With r2SCAN+U, with Tb³⁺ and U = 5 eV, we obtain for O<sub>3</sub>Tb<sub>2</sub> (space group P-3m1) (U: 5, valence: 3) a position of the highest filled 4f level by r2SCAN+U of -1.1 eV and a position of the lowest empty 4f level by r2SCAN+U of 5.1 eV.
Calculations on As<sub>4</sub>CsNdRu<sub>4</sub> (space group P4/mmm) (U: 5, valence: 3) with r2SCAN+U, with Nd³⁺ and U = 5 eV yield a position of the highest filled 4f level by r2SCAN+U of -6.3 eV and a position of the lowest empty 4f level by r2SCAN+U of 1.0 eV.